Calculated properties

r2SCAN on HSE06 geometries run on theta-Al2O3, complex of a H interstitial and Hf on the Al site, charge -1, spin 1/2, on the Al site with 6 O at a mean 1.93 Å, about Cs symmetry, nucleus: O with 3 Al at 1.77 to 1.82 Å, 3.48 Å from the atom with the most spin finished: ¹⁷O quadrupolar coupling constant CQ = 3.45 MHz, ∫(ρ↑ − ρ↓) dV over the atom's Voronoi cell = 0.056 electrons
HSE06 run on monoclinic ZrO2, complex of an O vacancy and Nb on the Zr site, charge -2, spin 1/2, on the O site with 4 Zr at a mean 2.21 Å, about C1 symmetry, nucleus: O with 2 Zr at 2.02 to 2.04 Å and 1 Nb at 2.07 Å, 2.07 Å from the atom with the most spin (remark: the sign means little, as η is near 1) finished: ¹⁷O quadrupolar coupling constant CQ = 0.89 MHz, quadrupole asymmetry parameter = 0.98
DD-PBE0 on HSE06 geometries run on ZrSiO4 (I41/amd), La on Zr's site next to a vacancy of O, charge 0, spin 1/2, about Cs symmetry, nucleus: O with 1 Si at 1.63 Å and 2 Zr at 2.13 to 2.34 Å, 3.3 Å from the atom with the most spin, mean of 2 alike (remark: this charge is never the stable one; the sign means little, as η is near 1) finished: ¹⁷O quadrupolar coupling constant CQ = -2.96 MHz
r2SCAN on HSE06 geometries run on HfSiO4 (I41/amd), complex of antisite Si on the Hf sublattice and Al on the Si site, charge -2, spin 1/2, about C1 symmetry, nucleus: O with 1 Si at 1.59 Å and 1 Hf at 2.07 Å, 2.75 Å from the atom with the most spin finished: ¹⁷O quadrupolar coupling constant CQ = -2.57 MHz, ∫(ρ↑ − ρ↓) dV over the atom's Voronoi cell = 0.048 electrons
r2SCAN on HSE06 geometries run on monoclinic HfO2, complex of Nb on the Hf site and La on the Hf site, charge +1, spin 1/2, about C1 symmetry, nucleus: O with 1 O at 2.09 Å and 4 Hf at 2.20 to 2.50 Å, with the most spin finished: ¹⁷O quadrupolar coupling constant CQ = -6.66 MHz, ∫(ρ↑ − ρ↓) dV over the atom's Voronoi cell = 0.446 electrons
r2SCAN on HSE06 geometries run on tetragonal GeO2, Tc on the Ge site, charge +1, spin 1, about C2h symmetry, nucleus: O with 1 Tc at 1.91 Å and 2 Ge at 1.91 Å, 1.91 Å from the atom with the most spin, mean of 2 alike (remark: the ground state is unsure) finished: ¹⁷O quadrupolar coupling constant CQ = 4.17 MHz, ∫(ρ↑ − ρ↓) dV over the atom's Voronoi cell = 0.006 electrons
r2SCAN on HSE06 geometries run on bixbyite In2O3, Cd on the In site, charge +1, spin 1, on the In site with 6 O at a mean 2.19 Å, about C2 symmetry, nucleus: O with 1 Cd at 2.15 Å and 3 In at 2.18 to 2.21 Å, 2.84 Å from the atom with the most spin, mean of 2 alike (remark: a lower, rearranged state exists) finished: ¹⁷O quadrupolar coupling constant CQ = -2.72 MHz, ∫(ρ↑ − ρ↓) dV over the atom's Voronoi cell = 0.139 electrons
HSE06 run on beta-Ga2O3 (C2/m), Cd on the Ga site, charge +1, spin 1, on the Ga site with 6 O at a mean 2.00 Å, about Cs symmetry, nucleus: O with 3 Ga at 1.89 to 2.13 Å and 1 Cd at 2.13 Å, 2.99 Å from the atom with the most spin (remark: the sign means little, as η is near 1) finished: ¹⁷O quadrupolar coupling constant CQ = 3.52 MHz, quadrupole asymmetry parameter = 0.96
r2SCAN on HSE06 geometries run on rock-salt MgO, complex of a Mg vacancy and Ti on the Mg site, charge +1, spin 1/2, about Cs symmetry, nucleus: O with 6 Mg at 2.08 to 2.15 Å, 2.96 Å from the atom with the most spin (remark: HSE06, which gave the structure, may spread the hole too far) finished: ¹⁷O quadrupolar coupling constant CQ = -0.57 MHz, ∫(ρ↑ − ρ↓) dV over the atom's Voronoi cell = 0.024 electrons
r2SCAN on HSE06 geometries run on rutile SnO2 (P42/mnm), Cd on the Sn site, charge +1, spin 3/2, about C1 symmetry, nucleus: O with 2 Sn at 2.02 to 2.06 Å and 1 Cd at 2.14 Å, 2.76 Å from the atom with the most spin finished: ¹⁷O quadrupolar coupling constant CQ = 7.85 MHz, ∫(ρ↑ − ρ↓) dV over the atom's Voronoi cell = 0.217 electrons
DD-PBE0 on HSE06 geometries run on HfZrO4 (Pc), Mg on Hf's site next to W on Hf's site, polar orthorhombic phase, Hf and Zr in alternate (001) planes, charge -1, spin 1/2, about C1 symmetry, nucleus: O with 1 W at 1.92 Å and 2 Zr at 2.11 to 2.19 Å, 1.92 Å from the atom with the most spin (remark: the sign means little, as η is near 1) finished: ¹⁷O quadrupolar coupling constant CQ = 2.42 MHz
HSE06 run on rutile TiO2 (P42/mnm), Os on Ti's site, charge -1, spin 1/2, about C2h symmetry, nucleus: O with 3 Ti at 1.92 to 2.03 Å, 4.09 Å from the atom with the most spin, mean of 4 alike (remark: the sign means little, as η is near 1) finished: ¹⁷O quadrupolar coupling constant CQ = 1.69 MHz, quadrupole asymmetry parameter = 0.95